Conduction electrons in IOF3 (P2_12_12_1) was studied in HSE06 + SOC, where its Seebeck coefficient (1e+18 cm⁻³ doping, 900 K) equals -619 μV K⁻¹, its Seebeck coefficient (1e+19 cm⁻³ doping, 900 K) equals -421 μV K⁻¹, its Seebeck coefficient (1e+20 cm⁻³ doping, 900 K) equals -230 μV K⁻¹ and its Seebeck coefficient (1e+21 cm⁻³ doping, 900 K) equals -80 μV K⁻¹. Within r²SCAN+rVV10, Ba2Ca2BiSbO (I4mm) (at 300 K) is found to have a median group velocity vg of the heat carriers in the most thermally resistive direction of 1.5 km/s and a τ_median of heat carriers along the axis of smallest κ of 28 ps. Within DFT (r2SCAN), HfS2 (P21/m) is found to have a cohesion energy calculated with SO coupling of 5.68 eV atom⁻¹. Cd4TeSe2S (I-42m) was studied in r²SCAN+rVV10, where its max. phonon frequency equals 285 cm-1, its highest zone-centre LO frequency equals 285 cm-1, its phonon band center equals 130 cm-1, its Debye temperature from the mean phonon frequency equals 250 K, its width of the widest forbidden frequency range between phonon bands equals 66 cm-1 and its vibrational zero-point energy equals 24.2 meV atom⁻¹. BaZnGe (P63/mmc) was studied in DFT (r2SCAN), where its one-dimensional rms displacement of Ba atoms at 298 K equals 0.108 Å, its one-dimensional rms displacement of Zn atoms at 298 K equals 0.103 Å and its one-dimensional rms displacement of Ge atoms at 298 K equals 0.104 Å. Holes in CuNbS3 (Pnma) was studied in r²SCAN + SOC (remark: The undoped crystal's own electrons and holes change the coefficient by 10 μV/K or more up to 10¹⁹ per cm³ at 600 K and up to 10²⁰ at 900 K, and the second set's often at heavier doping and lower temperature too. Those values hang on the gap, and on giving electrons and holes the same relaxation time. r2SCAN usually makes a gap too narrow. HSE06 gives these bands a gap of 1.01 eV), where its peak relaxation-time-normalized power factor at 300 K equals 11 ×10¹⁰ W/(m K² s), its peak relaxation-time-normalized power factor at 600 K equals 27 ×10¹⁰ W/(m K² s) and its peak relaxation-time-normalized power factor at 900 K equals 40 ×10¹⁰ W/(m K² s). Al5P3S3 (Pmm2) was studied in DFT (r2SCAN), where its vib. free energy (50 K) equals 55 meV atom⁻¹, its vib. free energy (100 K) equals 54 meV atom⁻¹, its vib. free energy (200 K) equals 43 meV atom⁻¹, its vib. free energy (298 K) equals 25 meV atom⁻¹, its vib. free energy (600 K) equals -70 meV atom⁻¹ and its vib. free energy (1000 K) equals -253 meV atom⁻¹. double perovskite Ca2GaNbO6 (at 600 K) was studied in DFT (r2SCAN), where its force from third-order IFCs as % of that from second-order IFCs at classical thermal displacements equals 20, its percentage share of four-phonon interactions in the scattering of heat-conducting phonons equals 13 and its percentage of lattice thermal conductivity from wave-like tunnelling equals 31. KLiSe (P4/nmm) was studied in DFT (r2SCAN), where its average on-site IFC (K) equals 33 N/m, its average on-site IFC (Li) equals 40 N/m and its average on-site IFC (Se) equals 63 N/m. TiNb(PO4)3 (R3c) was studied in DFT (r2SCAN), where its powder SHG coefficient equals 0.34 pm/V, its largest second-harmonic generation d coefficient for all-parallel polarisations equals 0.75 pm/V and its Miller's delta equals 0.021 pm/V. Zr3Ge (P4_2/n) (at 300 K) was studied in DFT (r2SCAN), where its median free path of the heat carriers equals 46 nm, its median velocity of the phonons responsible for heat conduction equals 2.7 km/s and its median lifetime of the phonons responsible for heat conduction equals 15 ps. Within r²SCAN+U, Ba3MnSb2O9 (P-3m1) is found to have a one-dimensional rms displacement of Ba atoms at 0 K of 0.035 Å, a one-dimensional rms displacement of Mn atoms at 0 K of 0.041 Å, a one-dimensional rms displacement of Sb atoms at 0 K of 0.028 Å and a one-dimensional rms displacement of O atoms at 0 K of 0.061 Å.